According to r2SCAN meta-GGA, BaPt2In3 (C2/m) has a density of states at the Fermi energy of 0.39 per eV per atom.
At the r2SCAN meta-GGA level, Co2Ni5Pt2 (C2/m) shows a density of states at the Fermi energy of 0.95 per eV per atom.
At the r2SCAN meta-GGA level, Y2Ru (P-62m) shows a density of states at the Fermi energy of 0.25 per eV per atom.
According to r2SCAN meta-GGA, Ca5Ga2Al3Sn (P-6m2) has a density of states at the Fermi energy of 0.38 per eV per atom.
According to r2SCAN meta-GGA, Sr3RhIn3Sn2 (P-62m) has a density of states at the Fermi energy of 0.70 per eV per atom.
At the r2SCAN meta-GGA level, ScAuAl (Pnma) shows a density of states at the Fermi energy of 0.52 per eV per atom.
At the r2SCAN meta-GGA level, ordered Sr0.75Ca0.25Ir2 (R3m) shows a density of states at the Fermi energy of 0.64 per eV per atom.
At the r2SCAN meta-GGA level, VCuSn2 (P4/nmm) shows a density of states at the Fermi energy of 0.46 per eV per atom.
At the r2SCAN meta-GGA level, ScPdGe (Pnma) shows a density of states at the Fermi energy of 0.55 per eV per atom.
At the r2SCAN meta-GGA level, Mg15Ti (P-6m2) shows a density of states at the Fermi energy of 0.46 per eV per atom.
According to r2SCAN meta-GGA, SrMg2InSn (I4mm) has a density of states at the Fermi energy of 0.24 per eV per atom.
According to r2SCAN meta-GGA, Sr2Pt4Zn3Si (P-4m2) has a density of states at the Fermi energy of 0.44 per eV per atom.
At the r2SCAN+rVV10 level, Sr2Pd4AuBi3 (P-4m2) shows a density of states at the Fermi energy of 0.43 per eV per atom.
At the r2SCAN+rVV10 level, BaScGe (P4/nmm) shows a density of states at the Fermi energy of 0.40 per eV per atom.
According to r2SCAN+rVV10, RbCuPtSe3 (P21/m) has a density of states at the Fermi energy of 0.27 per eV per atom.
According to r2SCAN meta-GGA, Pt2AgAu9 (P4/mmm) has a density of states at the Fermi energy of 0.36 per eV per atom.
At the r2SCAN meta-GGA level, Mn2Co2RhPtAl2 (P-4m2) shows a density of states at the Fermi energy of 0.31 per eV per atom.
According to r2SCAN meta-GGA, Ru4AlGe3 (P4/mmm) has a density of states at the Fermi energy of 0.20 per eV per atom.
At the r2SCAN+rVV10 level, CaNi4Bi12 (Im-3) shows a density of states at the Fermi energy of 0.51 per eV per atom.
At the r2SCAN meta-GGA level, rhombohedral Dy2Zn17 shows a density of states at the Fermi energy of 0.21 per eV per atom.
According to r2SCAN meta-GGA, NiCu4Zn4 (I4/mmm) has a density of states at the Fermi energy of 0.34 per eV per atom.
According to r2SCAN meta-GGA, Zr2Rh3Zn2 (C2/m) has a density of states at the Fermi energy of 0.39 per eV per atom.
At the r2SCAN meta-GGA level, Sc2SnS (R-3m) shows a density of states at the Fermi energy of 0.60 per eV per atom.
According to r2SCAN meta-GGA, inverse Heusler Mn2NiGe has a density of states at the Fermi energy of 0.52 per eV per atom.